r²SCAN+rVV10 run on a shorted capacitor of polar (Pca21) Hf0.5Zr0.5O2 (001) between Ti-ended TiN(111) electrodes, 8 cation planes thick, ordered alloy, rock-salt TiN strained to fit the film, abrupt single-domain model, polarization counted from cubic fluorite, with 1/6 O added for each outermost cation at its top interface, polarized away from the top interface, at the interface that the polarization points toward (remark: not checked against measurements; the film became distorted at an interface; the film reconstructed here) finished: interfacial O–Ti contact density (O in the film, Ti in the electrode) = 22.7 per nm², minimum d(O–Ti) across the interface (film O, electrode Ti) = 2.09 angstrom, mean interfacial bond length between film O and electrode Ti = 2.19 angstrom, interfacial Hf–Ti contact density (Hf in the film, Ti in the electrode) = 12.6 per nm², minimum d(Hf–Ti) across the interface (film Hf, electrode Ti) = 2.86 angstrom, mean interfacial bond length between film Hf and electrode Ti = 3.27 angstrom
CCSD(T) with measured sublimation enthalpies and rev-vdW-DF2's formation energy of the solid run on reaction Ti(N(CH3)2)4(g) + 1/2 [AlI3]2(g) + 3/2 H2(g) → TiAl(s) + 2 HN(CH3)2(g) + 2 CH3NCH2(g) + 3 HI(g) finished: enthalpy change of the reaction at 298 K = 6.49 eV
HSE06 ΔSCF on r²SCAN geometries run on alpha-quartz SiO2 [P3_221], Zr-for-Si substitution, charge 0, atom: Si with 4 O at 1.60 to 1.62 Å, 3.3 Å from the defect (remark: such values missed their lab check; the frozen core may make Si's shifts 10 to 20% too large) finished: ΔEB(Si 2p) relative to the perfect crystal = -0.38 eV
LAK on r²SCAN geometries run on underdense amorphous InGaZnO4 of density 5.24 g/cm³, O atom (bonded to 1 In, 2 Ga and 1 Zn; 2.82 Å from the defect) at interstitial H (charge +1; as a hydroxyl; nearest metals Ga at 2.5 Å, Ga at 2.6 Å, Zn at 2.6 Å, In at 2.7 Å and Ga at 2.9 Å) (remark: such values missed their lab check; a learned potential made the glass) finished: ¹⁷O NMR quadrupolar coupling parameter C_Q = -2.47 MHz
rev-vdW-DF2//r²SCAN+rVV10 run on non-crystalline Al2O3 with 7.2 surface OH groups per square nanometer, bis(cyclopentadienyl)dihydridomolybdenum adsorbed on a full inhibitor layer of acetylacetone (enol) (bound by Hacac + OH* → C5H7O2* + H2O; 3.6 per nm²), less one molecule per cell,, surface cell area 1.11 nm² (remark: not checked against measurements; one patch of a glass that a learned potential made; the slab has a lower form) finished: molecular E_ads, negative for exothermic adsorption = -0.59 eV
rev-vdW-DF2 with HSE06 band edges run on molybdenite (MoS2) [P6_3/mmc], interstitial Pt, each chemical potential set to the energy per atom of the pure element (remark: a lower state may be missing; not checked against measurements) finished: formation energy with the Fermi level at midgap = 1.82 eV, stable charge state q at midgap EF = 0.00 e
CCSD(T)//ωB97X-D3(BJ) run on gas-phase reaction Si(CH3)3(OCH3) + SiH(NH2)3 → SiH(CH3)3 + Si(NH2)3(OCH3), second reactant: a molecular model of a hydride on nitride; surface modeled: silicon nitride (remark: not checked against measurements) finished: enthalpy of reaction at 298 K = -14.0 kJ/mol
HSE06-D3(BJ)//r²SCAN+rVV10 run on α-PdCl2(110), reaction Pd* + 2 Cl* → Pd vacancy + PdCl2(g) at a top Pd atom (originally bonded to 4 Cl), 1.55 nm² supercell (remark: not checked against measurements; another spin state is close in energy) finished: energy cost of releasing the etch product from the surface into the gas phase = 5.58 eV